compound & space group & system & method & remark & result \\
\hline
Ge$_3$Si$_2$C & I$\bar{4}$m2 & (100) surface plane, hydrogen-terminated film, 7.4 Å thick & PBEsol & - & calculated band gap 0.28 eV \\
InAlAsSb & Pmmn & (100) surface plane, t$_{film}$ = 22.5 Å & HSE06 & - & work function 4.19 eV \\
Y3CoTe & P21/m & (010) surface, 9.7 Å film & vdW-DF-cx & - & work function 2.49 eV \\
Hf$_5$Ge$_3$ & P6$_3$/mcm & lanthanum at the hafnium position (8-fold site), substitution level 1/20 & LDA & - & electronic DOS in a window of about ±0.4 eV centered on the Fermi energy 0.553 states/eV per atom \\
CuGeP$_2$ & - & (110) surface slab, approximately 8 Å thick, indexed in the ordered unit cell, with Sb on the outermost P sites & SOGGA & - & electronic DOS in a window of about ±0.2 eV centered on the Fermi energy 0.272 states/eV per atom \\
Li4Ta7Nb5O32 & P1 & - & r2SCAN & doubtful & electron effective mass m* 4.04 m0 \\
ZrTiAs$_2$ & P6$_3$mc & (11$\bar{2}$0) surface plane, t$_{film}$ = 7.4 Å & r2SCAN & - & electronic DOS in a window of about ±0.2 eV centered on the Fermi energy 0.670 states/eV per atom \\
CaPd$_2$Au$_4$ & I4/mmm & cadmium at the gold position, substitution level 1/16 & TM & - & electronic DOS in a window of about ±0.4 eV centered on the Fermi energy 0.354 states/eV per atom \\
Sr$_3$Au$_4$Al$_2$ & C2/m & (010) surface plane, t$_{film}$ = 9.1 Å & r²SCAN+rVV10 & doubtful: it includes the strain energy of another functional's geometry & specific surface energy 1.02 J m-2 \\
Ge$_2$OF$_4$ & Cc & neutral fluorine vacancy defect (site 4 of 4), 28-atom host supercell & r²SCAN+rVV10 & - & calculated width of the largest electronic gap close to E$_F$ 1.897 eV; calculated HOMO-LUMO gap 0.000 eV \\
TiNi5Cu2 & I4/mmm & (100) surface, 7.2 Å film & HSE06 & doubtful: it includes the strain energy of another functional's geometry & specific surface energy 2.12 J m-2 \\
TaGaOCl4 & - & substitutional bromine impurity at the chlorine site (BrCl) in a sheet, 1 in every 16 substituted & HLE17 & - & ionisation energy 8.81 eV \\
Chevrel-phase Mo$_3$S$_4$ & - & antimony at the molybdenum position, substitution level 1/12 & HSE06 & doubtful: it includes the strain energy of another functional's geometry & substitutional energy 3.75 eV \\
Nb$_2$TiSe$_6$ & - & chlorine at the selenium position (next to 1 Nb and 2 Ti) in a sheet, substitution level 1/18 & r²SCAN-L & - & work function 5.15 eV \\
BaPb4Te5 & Immm & - & LDA & doubtful: it includes the strain energy of another functional's geometry & formation enthalpy -0.61 eV per atom \\
CaIn$_2$Ir$_4$Sn$_4$ & I$\bar{4}$2m & (001) surface plane, t$_{film}$ = 4.8 Å & optB88-vdW & - & work function 4.62 eV \\
V$_2$Mo$_2$S$_4$Te$_3$Se & Pm & - & r²SCAN+D3(BJ) & doubtful: it includes the strain energy of another functional's geometry & mixing enthalpy with respect to R3m VMoS$_2$Te$_2$ and R3m VMoS$_2$Se$_2$ 3.970 meV atom⁻¹ \\
NbWPd$_2$Si$_2$ & P2$_1$/m & (010) surface plane, t$_{film}$ = 3.7 Å & r2SCAN & - & average nearest-neighbor distance 2.484 Å; height difference between the highest and lowest nuclei in the film 2.570 Å; minimum atomic pair distance r$_{min}$ 2.424 Å \\
ZrSn$_4$S$_6$Se$_4$ & P3m1 & phosphorus at the sulfur position (site 4 of 6), substitution level 1/18 & revPBE0 & - & calculated width of the largest electronic gap close to E$_F$ 1.628 eV; calculated HOMO-LUMO gap 1.628 eV; M$_{tot}$ per cell 1 Bohr magnetons; maximum site-projected spin moment 0.480 Bohr magnetons \\
PrGeSi & Imma & - & rMS-RPBEl & doubtful: the cells may differ in a second way, such as a distortion that only some of them made, so their differences needn't come from the stated change & magnetic moment per atom 0.76 μB per atom \\
KSO$_4$ & P$\bar{1}$ & neutral oxygen vacancy defect (site 3 of 4), relative to the pure elements, supercell of 24 atoms & PBEsol & - & ΔE$_f$ 2.45 eV \\
RbInPo & Cmcm & - & r2SCAN & - & volume per atom 42.2 Å³ per atom \\
ZnGa$_2$SnN$_4$ & Pmm2 & neutral nitrogen vacancy defect (next to 2 Ga and 2 Zn), relative to the pure elements, supercell of 32 atoms & r2SCAN & - & ΔE$_f$ 2.59 eV \\
Ni2B & Fm-3m & (110) surface, 8.5 Å film & r²SCAN+rVV10 & - & specific surface energy 2.61 J m-2 \\